Computed values

## tetragonal RbN3 (space group P4/mmm), (100) biaxial strain, ε = +3%
DFT-r2SCAN results
remark: doubtful
out-of-plane strain ε⊥ for the (100) orientation: -1.553 %